Calculated properties

We ran r2SCAN+rVV10 on the clean p(2×2)-reconstructed Si(100) surface with asymmetric (buckled) dimers after uptake of 1.7 HCl/nm² (A = 1.18 nm² per surface cell) and found that its mean Bader charge before the modification (surface Si bonded to 1 Cl of the added atoms) is -0.02 e, its mean Bader charge after the modification (surface Si bonded to 1 Cl of the added atoms) is 0.67 e, its mean length of the intact back bonds to Si before the modification (surface Si bonded to 1 Cl of the added atoms) is 2.352 Å and its mean length of the intact back bonds to Si after the modification (surface Si bonded to 1 Cl of the added atoms) is 2.375 Å.

When a Cl atom (bonded to 3 Mo of the surface) of reacted ClF3 (split into Cl (on Mo) and 3 × F (on Mo)) on bare Mo(110) slab (coverage = 0.89/nm2) is calculated with PBEsol ΔSCF on r2SCAN+rVV10 geometries (remark: not checked against measurements; other products may be lower), the core-level Cl 2p3/2 binding-energy shift (relative to Cl bonded to 3 F in gaseous ClF3, after adding the adsorbate-free surface's work function) is -8.38 eV.

When the reaction TaNI4* + H* → TaNI3* + HI* on N-terminated ε-TaN(10-11) is calculated with RPBE//rev-vdW-DF2 (remark: only an estimate, as no saddle converged), the activation barrier from the separately adsorbed reactants is 2.27 eV.

When Hf on Zr's site next to interstitial H in monoclinic ZrO2 in P21/c (charge +1, C1 symmetry, local vibrational mode: the highest of 2, mainly a stretch of O-H) is calculated with RPBE at r2SCAN's lattice, the harmonic wavenumber is 3444 cm-1.

When Al-doped ferroelectric HfO2 (Pca21, 6.25% cation substitution, 1.56% of O sites vacant for charge compensation) with dopants filling adjacent (001) cation planes one after another (mechanically free, Hf30Al2O63 cell, monodomain, long axis as 1, polarization as 3, sign of P taken from the fluorite reference) is calculated with PBEsol (remark: not checked against measurements), the piezoelectric constant d33 is -1.8 pm/V, the piezoelectric constant d31 is -4.3 pm/V, the piezoelectric constant d32 is -1.4 pm/V, the piezoelectric constant d15 is -3.8 pm/V, the piezoelectric constant d24 is 8.1 pm/V and the piezoelectric constant d33,f of a clamped film (along c) is -3.39 pm/V.

When the reaction O-[C3H9Si]* + Hf(NMe2)4 → O-Hf(NMe2)3* + [C3H9Si]NMe2 (Hf(NMe2)4 = tetrakis(dimethylamido)hafnium) at a full inhibitor layer of (dimethylamino)trimethylsilane (bound by SiMe3(NMe2) + H* → SiC3H9* + C2H7N; 2.7 per nm²), less one molecule per cell, on amorphous WO3 with 4.1 OH per nm² (a model of tungsten's native oxide) (1.46 nm² cell) is calculated with optB88-vdW//r2SCAN+rVV10 (remark: not checked against measurements; from a constrained structure, not a true saddle; one patch of a glass that a learned potential made; the constraint may raise the top), the transition-state energy (relative to the separated reactants) is 1.32 eV and the activation barrier (from the adsorbed state) is 2.35 eV.

When a 3-atom Ru cluster on bare IrO2(110) (unreacted with the surface) is calculated with RPBE (remark: the same calculation in r2SCAN+rVV10 missed its lab check; the thin slab distorts), the energy of the heaped or upright form less the flat-lying form is 0.44 eV.

When gaseous Fe(CO)3(PH3) (name: tricarbonyl(phosphine)iron) is calculated with B2GP-PLYP-D3(BJ)//ωB97X-D3(BJ) (remark: not checked against measurements; the double hybrid and the other functionals disagree; a ground state's spin is unsure; spin-contaminated), the adiabatic electron affinity is 3.56 eV.

When Tc on Mg's site in MgO in Fm-3m (in its lowest form at each charge) is calculated with DD-r2SCAN (remark: the supercell may bias an open shell's anisotropy; not checked against measurements), the lowest principal value of the elastic dipole (positive if it expands the crystal) (charge +1, Fermi level at the valence band top) is 2.4 eV, the middle principal value of the elastic dipole (positive if it expands the crystal) (charge +1, Fermi level at the valence band top) is 4.2 eV and the highest principal value of the elastic dipole (positive if it expands the crystal) (charge +1, Fermi level at the valence band top) is 4.2 eV.

When the reaction [C2H3O2]* + MoOF4 → F* + [C2H3O2]MoOF3* at a full inhibitor layer of acetic acid (bound by AcOH → C2H3O2* + ½ H2; 7.4 per nm²) on W(110) (clean surface) (slab cell with a surface area of 1.48 nm²) is calculated with rev-vdW-DF2//r2SCAN+rVV10 (remark: not checked against measurements), the reaction energy (from the separated reactants to the adsorbed products) is 0.37 eV.

We ran B3LYP-D4/C-PCM on the second transition structure in the reaction where H2SO4 cleaves the Si–N bond of Si(NH2)2F–NHSiH3 (a molecular model of silicon nitride) in water (3 further explicit waters, etchant at 1 mol/L, its parts already together, associative path; at this point: H transfer) and found that its Si-N distance (bond to the leaving group) is 1.701 Å and its magnitude of the imaginary frequency is 742 cm-1.

We ran r2SCAN+rVV10 on the band of the torsion of OH bonded to Hf (one mode per cell) at the reacting site before the step (O)2HfCl2* + H2O → (O)2HfCl(OH)* + HCl (earlier: HfCl4 binds at O-H and loses Cl as HCl, then the grafted group loses Cl as HCl to another O-H) on hydroxylated m-HfO2(-111) surface (OH coverage: 2.3 nm⁻² terminal, 2.3 nm⁻² bridging) (A_cell = 1.3 nm²) (remark: such values missed their lab check in r2SCAN+rVV10) and found that its harmonic wavenumber is 543 cm-1 and its harmonic wavenumber with D in place of H is 402 cm-1.

When the vacancy–H complex (V_O–H_i) in cubic In2O3 (net magnetization 1 μB (q = +2), 0 μB (q = +1), metastable geometry for q = +2) is calculated with HISS (remark: one charge is never the lowest (negative U); the pair isn't bound at some charges; one vibration describes it poorly; the host also self-traps holes; such barriers missed their lab check, and real ones can be far lower), the classical capture barrier from the configuration-coordinate curves (hole capture at charge +1) is 0.19 eV.

We ran HSE06-D3(BJ)//r2SCAN+rVV10 on the etch step (*Ge)3GeCl + H2O(g) → (*Ge)3Ge(OH) + HCl(g) (H2O replacing Cl) on (111) surface of germanium with every outermost atom terminated by a single chlorine atom (1.25 nm² slab model) (remark: r2SCAN+rVV10 missed its lab check on barriers) and found that its activation barrier (from the adsorbed state) is 0.99 eV, its transition-state energy (relative to the separated reactants) is 0.87 eV, its reverse barrier (from the adsorbed products) is 0.54 eV and its overall barrier (largest rise from any state to a later one, desorption included) is 0.99 eV.

We ran r2SCAN on C on Si's site in alpha-quartz SiO2 in P3221 (charge 0, C2 symmetry, local vibrational mode: the 5th highest of 6, in a phonon gap) (remark: its lab check passed, but had no case like this) and found that its harmonic wavenumber is 925 cm-1 and its harmonic wavenumber (¹³C in place of ¹²C at the defect's C) is 917 cm-1.

We ran a collision-limit estimate on r2SCAN-D4//PBE0-D3(BJ) on the gas-phase reaction GeH2(NHMe2) → GeH2 + HNMe2 (remark: not checked against measurements) and found that its log10 of an upper bound on the high-pressure rate constant in s⁻¹ (200 °C) is 3.5, its log10 of an upper bound on the high-pressure rate constant in s⁻¹ (300 °C) is 5.9 and its log10 of an upper bound on the high-pressure rate constant in s⁻¹ (400 °C) is 7.6.

When a Ga atom (bonded to 4 O; 2.43 Å from the defect) at an O vacancy holding one H (charge -1; as H on metal; the missing O was bonded to 3 Ga; nearest metals Ga at 1.4 Å, In at 2.1 Å, Zn at 2.4 Å, Ga at 3.3 Å and Ga at 3.4 Å) in a-InGaZnO (In:Ga:Zn = 1:3:2) is calculated with r2SCAN (remark: such values missed their lab check; a learned potential made the glass; metals trap two of the electrons, and in HSE06 such forms are almost never as stable as charge +1; the sign means little, as η is near 1), the quadrupole coupling C_Q of ⁷¹Ga is 20.9 MHz and the field-gradient asymmetry η is 0.93.

When Ta on Ga's site in zinc-blende GaP in F-43m is calculated with r2SCAN with HSE06 band edges, the highest stable charge is 2 e and the lowest stable charge is -1 e.

We ran B2GP-PLYP-D3(BJ)//ωB97X-D3(BJ) on gaseous Cu(acac)(NH3) (name: (acetylacetonato)(ammine)copper) (remark: not checked against measurements; the ion is at best metastable; a dipole-bound anion wouldn't show in this basis) and found that its adiabatic electron affinity (the anion is in loosely held pieces) is -0.71 eV.

When CH3 on Ru(0001) with every fcc hollow filled by H (coverage 0.99 × 10¹⁴ cm⁻², molecular state) is calculated with RPBE (remark: at best metastable, as a reacted form is lower in r2SCAN+rVV10), the shortest bond from adsorbate C to surface Ru is 2.24 Å.

When the gas-phase dissociative electron attachment e⁻ + BH2(iPr) → BH2 + iPr⁻ is calculated with ωB97M-V//ωB97X-D3(BJ) (remark: not checked against measurements), the thermochemical threshold energy at 0 K is 4.51 eV.

We ran r2SCAN on the Mo(110)/BCC Ta(110) coincidence interface doped with H (A = 0.63 nm² per solute, coincidence lattice of 9:8 surface meshes, azimuthal rotation 19.5°, Ta strained by 1.1% and 1.1%) (remark: this method missed its lab check; an idealized interface, with no sites tried inside the Ta; an atom of the conductor has entered the other material) and found that its Rice-Wang change in the work of separation per solute atom (negative if embrittling) (solute on the Ta fracture surface) is -1.03 eV and its change in the work of separation per area (solute on the Ta fracture surface) is -0.26 J/m².

We ran HSE06 on r2SCAN geometries on an O atom (bonded to 2 In and 2 Zn; 3.28 Å from the defect) at an O vacancy holding one H (charge -1; as H on metal; the missing O was bonded to 1 In and 3 Zn; nearest metals In at 1.4 Å, Zn at 1.8 Å, Zn at 2.1 Å, Zn at 2.7 Å and Zn at 3.3 Å) in amorphous oxide of In and Zn in the atomic ratio 1:3 (remark: such values missed their lab check; a learned potential made the glass; it may ionize in a larger cell; metals trap two of the electrons, and in HSE06 such forms are almost never as stable as charge +1; the sign means little, as η is near 1) and found that its quadrupole coupling C_Q of ¹⁷O is 2.56 MHz.

When diffusion of the Al vacancy along the coincidence interface of NiAl(110) with Ta-terminated WC-type TaN(0001) (surface cell ratio 13:20, misorientation 16.1°, ε1 = 1.5% and ε2 = -0.6% in TaN) is calculated with RPBE (remark: the same calculation in r2SCAN missed its lab check; an idealized interface; may depend on the cell's width), the segregation energy from the same defect in bulk NiAl (negative if bound) is -1.15 eV.